Calculated properties

## Cu2MgSiSeS3 (Cm), Se-site vacancy
r2SCAN with HSE06 band edges results
unpaired electron count at charge +2: 0.00
unpaired electron count at charge 0: 0.00
unpaired electron count at charge -1: 1
unpaired electron count at charge -2: 0.00

## SrCa4O5 (C2/m), Li on Ca's site, site 4i at 0.4 0 0.6
r2SCAN with HSE06 band edges results
unpaired electron count at charge +2: 1
unpaired electron count at charge +1: 0.00
unpaired electron count at charge 0: 1
unpaired electron count at charge -1: 0.00

## sinoite (Si2ON2), B-for-Si substitution
r2SCAN with HSE06 band edges results
remark: further charges may be stable
unpaired electron count at charge 0: 1
unpaired electron count at charge -1: 0.00

## Ba3W2O9 (R-3c), N-for-O substitution, 36f (-0.0, 0.16, 0.09)
r2SCAN with HSE06 band edges results
remark: further charges may be stable
unpaired electron count at charge +3: 2
unpaired electron count at charge +1: 0.00
unpaired electron count at charge -1: 0.00

## hexagonal BN, P-for-N substitution
r2SCAN+rVV10 with HSE06 band edges results
unpaired electron count at charge +1: 1
unpaired electron count at charge 0: 0.00
unpaired electron count at charge -1: 1
unpaired electron count at charge -2: 0.00

## MgSe2O5 (Pbcn), F-for-O substitution, 8d: 0.19, 0.21, 0.16
r2SCAN with HSE06 band edges results
unpaired electron count at charge +1: 0.00
unpaired electron count at charge 0: 1
unpaired electron count at charge -1: 0.00

## As2SeS2 (P21/c), N on Se's site
r2SCAN+rVV10 with HSE06 band edges results
unpaired electron count at charge +1: 0.00
unpaired electron count at charge 0: 1
unpaired electron count at charge -1: 0.00

## Cs2Ni3S4 (P63/mmc), O-for-S substitution, Wyck. 4e, frac. coords [0, 0, 0.15]
r2SCAN+rVV10 with HSE06 band edges results
unpaired electron count at charge +1: 1
unpaired electron count at charge 0: 0.00

## Ag2BeSnS4 (I-4), N-for-S substitution
r2SCAN with HSE06 band edges results
unpaired electron count at charge 0: 1
unpaired electron count at charge -1: 0.00

## Na4CdU3N8 (R-3m), Mg-for-Na substitution, at (0, 0, 0), Wyckoff 3a
r2SCAN with HSE06 band edges results
remark: further charges may be stable
unpaired electron count at charge +1: 0.00
unpaired electron count at charge 0: 1

## B3 BeTe, Cu in an interstitial position
r2SCAN with HSE06 band edges results
remark: further charges may be stable
unpaired electron count at charge +1: 0.00
unpaired electron count at charge 0: 1

## Ca2VO4Cl (Pbcm), S-for-Cl substitution
r2SCAN with HSE06 band edges results
unpaired electron count at charge +3: 0.00
unpaired electron count at charge +2: 1
unpaired electron count at charge +1: 0.00
unpaired electron count at charge 0: 1
unpaired electron count at charge -1: 0.00

## Sr2InTaO6 (I4/m), Mg on In's site
r2SCAN with HSE06 band edges results
remark: further charges may be stable; The perfect crystal gains by a distortion that a defect or a carrier set off in another calculation, so it is probably unstable at 0 K, and these numbers are for the undistorted form
unpaired electron count at charge +1: 0.00
unpaired electron count at charge 0: 1
unpaired electron count at charge -1: 0.00

## K2AgAs3Se6 (P21/c), Ag vacancy
r2SCAN+rVV10 with HSE06 band edges results
remark: further charges may be stable
unpaired electron count at charge 0: 1
unpaired electron count at charge -1: 0.00

## Li5TaO5 (C2/m), Co-for-Li substitution, Wyckoff position 4i (0.29, 0, 0.15)
r2SCAN with HSE06 band edges results
unpaired electron count at charge +4: 4
unpaired electron count at charge +1: 3
unpaired electron count at charge 0: 2
unpaired electron count at charge -1: 1
unpaired electron count at charge -2: 0.00

## cotunnite-type CaH2, La-for-Ca substitution
r2SCAN with HSE06 band edges results
remark: further charges may be stable
unpaired electron count at charge +1: 0.00
unpaired electron count at charge 0: 1

## Ag3TaS4 (P-43m), Ta on Ag's site
r2SCAN+rVV10 with HSE06 band edges results
unpaired electron count at charge +1: 1
unpaired electron count at charge 0: 0.00
unpaired electron count at charge -1: 1

## CaTi2O4-type MgAl2O4, O-site vacancy, 8f (0, 0.27, 0.61)
r2SCAN with HSE06 band edges results
remark: further charges may be stable
unpaired electron count at charge +2: 0.00
unpaired electron count at charge +1: 1
unpaired electron count at charge 0: 0.00

## SrSb2F12 (P-1), O-for-F substitution, Wyckoff position 2i (0.44, 0.79, 0.09)
r2SCAN+rVV10 with HSE06 band edges results
unpaired electron count at charge +2: 1
unpaired electron count at charge +1: 0.00
unpaired electron count at charge 0: 1
unpaired electron count at charge -1: 0.00

## ordered CaHf0.5Zr0.5O3 (P21/c), vanadium-for-Hf substitution
r2SCAN with HSE06 band edges results
unpaired electron count at charge +1: 0.00
unpaired electron count at charge 0: 1
unpaired electron count at charge -1: 2
unpaired electron count at charge -2: 3

## Ca2Zr3O8 (C2/m), Al on Zr's site, site 2a at 0 0 0
r2SCAN with HSE06 band edges results
remark: further charges may be stable
unpaired electron count at charge +1: 0.00
unpaired electron count at charge 0: 1
unpaired electron count at charge -1: 0.00

## YOF (P21/c), Y interstitial
r2SCAN with HSE06 band edges results
remark: further charges may be stable
unpaired electron count at charge +3: 0.00
unpaired electron count at charge +2: 1
unpaired electron count at charge +1: 2
unpaired electron count at charge 0: 1
unpaired electron count at charge -2: 1
unpaired electron count at charge -3: 0.00

## IrV3O9 (C2/c), H in an interstitial position
r2SCAN with HSE06 band edges results
unpaired electron count at charge +1: 0.00
unpaired electron count at charge 0: 1

## AgCuCdSiSe4 (I-4), Se-site vacancy
r2SCAN with HSE06 band edges results
unpaired electron count at charge +2: 0.00
unpaired electron count at charge 0: 0.00
unpaired electron count at charge -1: 1